Crystal & Space group & System & Functional & Remark & Theoretical E_g [eV] \\
\hline
Pt2Al3 & P-3m1 & (11-20) slab, 8.4 Å thick layer & vdW-DF-cx & - & 0.00 \\
Zr4NbZn5 & P4/mmm & (110) slab, 7.1 Å thick layer & HSE06 & - & 0.00 \\
PdPtGe & P63mc & - & HSE03 & - & 0.00 \\
Eu2O2S & P-3m1 & - & PBEsol+U & - & 0.88 \\
Y2MnGa3 & P63/mmc & (10-10) slab, 14.3 Å thick layer & HSEsol & - & 0.00 \\
ScPdAu4 & C2/m & - & v2-sregTM & - & 0.00 \\
ordered Hg0.4Zn0.6S & Imm2 & (100) slab, 7.8 Å thick layer & GAM & - & 1.87 \\
Ti3In & Pm-3m & (111) slab, 4.7 Å thick layer & HSE03 & - & 0.00 \\
MgYRh2Sn2 & C2/m & - & r2SCAN & - & 0.00 \\
MgAs2 & - & (001) film, about 8 Å thick & optB88-vdW & - & 0.97 \\
Na2TlAs & P21/m & (010) surface, 9.1 Å film & LDA & - & 0.24 \\
LaYInGa & F-43m & (110) slab, 7.9 Å thick layer & HSE06 & - & 0.00 \\
Li6UO6 & R-3m & (10-11) slab, 15.5 Å thick layer & HSE06 & - & 4.13 \\
Hf2Zr3C2N3 & I4/mmm & (110) slab, 9.2 Å thick layer & HSE06 & - & 0.00 \\
RePtFe2 & C2/m & - & HSE06 & not the ground state & 0.00 \\
Hf2Ni2BiSb & C2/m & - & HSEsol & - & 0.00 \\